Simulation summary

r2SCAN meta-GGA run on rhombohedral Cr3Fe(0001) surface [R-3m, rhombohedral], 4.8 Å film (remark: doubtful) finished: density of electronic states g(E) within roughly 0.2 eV on either side of the Fermi level = 0.974 states/eV per atom, spin polarisation near the Fermi level = 38.87 %, maximum spin magnetic moment on a single atom = 3.565 Bohr magnetons
DFT-LDA run on tetragonal WCo2Pt(100) surface [I-4m2, tetragonal], 3.7 Å film finished: density of electronic states g(E) within roughly 0.2 eV on either side of the Fermi level = 1.811 states/eV per atom, spin polarisation near the Fermi level = -48.44 %
HISS+SOC run on triclinic Ta2Mo9(100) surface [P-1, triclinic], 15.5 Å film finished: density of electronic states g(E) within roughly 0.2 eV on either side of the Fermi level = 0.513 states/eV per atom
r2SCAN+D3(BJ)-ATM run on tetragonal Y3Cu2Al(110) surface [P4/mmm, tetragonal], 4.9 Å film finished: density of electronic states g(E) within roughly 0.2 eV on either side of the Fermi level = 1.164 states/eV per atom